Computed values

Crystal & Space group & Method & Result \\
\hline
ScPS4 & P21/c & HSE06 & computed band gap of the monolayer 2.94 eV \\
Sb₂Se₂S & R3m, rhombohedral & HSE06 & computed band gap of the monolayer 1.14 eV \\
tin monoxide & Pca2₁, orthorhombic & HSE06 & computed band gap of the monolayer 3.53 eV \\
titanium ditelluride & R3̄m, rhombohedral & r2SCAN+rVV10 & computed band gap of the monolayer 0.00 eV \\
NbMoS4 & Pm & HSE06 & computed band gap of the monolayer 0.71 eV \\
magnesium bromide & P3̄m1, trigonal & HSE06 & computed band gap of the monolayer 6.11 eV \\
CuS₂Cl & P2₁/c, monoclinic & r2SCAN+rVV10 & computed band gap of the monolayer 1.13 eV; computed Eg,dir (monolayer) 1.22 eV \\
tin monosulfide & P1̄, triclinic & HSE06 & computed band gap of the monolayer 2.30 eV \\